| Formula | Space group | Method | Theoretical fundamental gap from G0W0 without electron–hole interaction [eV] |
|---|---|---|---|
| tetragonal KN3 | - | G₀W₀@r²SCAN, before the exciton | 7.83 |
| BaMgAsH | Pmn21 | G₀W₀@r²SCAN, before the exciton | 2.72 |
| LiBrO3 | #62 | G₀W₀@r²SCAN, before the exciton | 7.12 |
| ScCsS2 | #122 | G₀W₀@r²SCAN, before the exciton | 4.90 |
| ScHBr2 | P63/mmc | G₀W₀@r²SCAN, before the exciton | 4.34 |
| MgSiF6 | #148 | G₀W₀@r²SCAN, before the exciton | 13.69 |
| palmierite-type Nb2Ba3O8 | #166 | G₀W₀@r²SCAN, before the exciton | 6.63 |
| KSi2O4(OH) | P212121 | G₀W₀@r²SCAN, before the exciton | 8.80 |